DFT results

compound & space group & system & theory & remark & result \\
\hline
ZrIrIn5 & P4/mmm & Hf substituting for Zr, 1 in 4 & DFT (LDA) & - & D(E) averaged from about 0.4 eV below to about 0.4 eV above E$_F$ 0.452 states/eV per atom \\
tetragonal ScAlGe(001) slab & I4/mmm & 13.7 Å film & DFT-HSE06 & doubtful: it includes the strain energy of another functional's geometry & E$_{surf}$ 0.94 J/m^2 \\
orthorhombic Li$_3$AgBi$_4$Zr$_2$O$_8$Se$_4$ & C222 & - & DFT-PBEsol & doubtful: the cell and its end members may not have kept one structure & energy of mixing ΔE$_{mix}$ (reference states: Li$_2$Bi$_2$ZrO$_4$Se$_2$ and Ag$_2$Bi$_2$ZrO$_4$Se$_2$, both in space group I4/mmm) -1.777 meV/atom \\
Ag4Cu3Al & R3m & Pd substituting for Ag (site 1 of 4), 1 in 16 & DFT-PBEsol & - & substitution energy -0.42 eV \\